DFT results

Crystal; Space group; System; Theory; Remark; Work function [eV]; experiment
Zr2FeIn(110) surface; P4/mmm; 11.1 Å thick layer; rMS-RPBEl; doubtful; 3.8; -
TiCo; Cmcm; (001) surface, 7.9 Å film; vdW-DF3-opt1; -; 4.5; -
RuRhAlSi(110) surface; F-43m; 6.2 Å thick layer; HSE; -; 4.7; -
MgNi2Cu3(0001) surface; R-3m; 18.8 Å thick layer; HSE; -; 4.1; -
SrZn2Ge2(100) surface; P4/nmm; 8.7 Å thick layer; MS-B86bl; -; 3.6; -
YPd5Al2(100) surface; I4/mmm; 6.1 Å thick layer; HSE; doubtful; 4.1; -
YPd2Sn(10-10) surface; P63/mmc; 7.8 Å thick layer; HISS; -; 3.7; -
Y3Zn2Ga; -; (110) surface slab, ~8 Å thick, outermost Ga replaced by Al; GGA-PBEsol; -; 3.7; -
BaLaAu4(11-20) surface; P6/mmm; 7.1 Å thick layer; SOGGA; -; 3.5; -
Co3Ni; Pm-3m; (111) surface, 8.0 Å film; HSE; doubtful: the cells may be in different spin or electronic states, so their differences needn't come from the stated change; 4.5; -
Ag6Al(0001) surface; R-3; 11.6 Å thick layer; HISS; -; 4.5; -
Cr2O3(010) surface; Immm; 5.8 Å thick layer; SOGGA; not the ground state; 4.0; Cr2O3 (R-3c): work function = 5 eV (approximate, Cr-deficient, p-type)
HfCuSiAs(100) surface; P4/nmm; 5.4 Å thick layer; r²SCAN; -; 4.7; -
In2CoNiSb2; -; (11-20) surface slab, thickness ≈ 9 Å, indexed as {110} in the underlying cubic cell, Ag substituted for the outermost Co; r²SCAN; doubtful; 4.3; -
Pd2Cu; I4/mmm; (001) surface, 11.0 Å film; r²SCAN; -; 5.1; -
HfPdAu2(001) surface; Pmmn; 20.0 Å thick layer; r²SCAN; -; 4.6; -
TiZrTaSe6; R3; two-dimensional structure, 1L; r²SCAN+D3(BJ); -; 5.1; -
Ag4Cu3(100) surface; I4mm; 4.2 Å thick layer; DFT-LDA; doubtful; 4.3; -
Sc2RuIn(110) surface; P4/mmm; 9.2 Å thick layer; r²SCAN; -; 4.0; -
Pt4CuSn(100) surface; C2/m; 6.6 Å thick layer; HSE03+SOC; -; 5.1; -
ordered In0.75Ga0.25Te(11-20) surface; R-3m; 6.4 Å thick layer; GGA-PBEsol; -; 4.3; -
Y2CuTe(001) surface; Cmcm; 8.7 Å thick layer; HSE; -; 3.1; -
CoPdNi5(11-20) surface; R3m; 5.0 Å thick layer; vdW-DF-C09; -; 4.5; -
Pd2AsTe; P21/c; (100) surface, 8.1 Å film; GGA-PBEsol; -; 4.6; -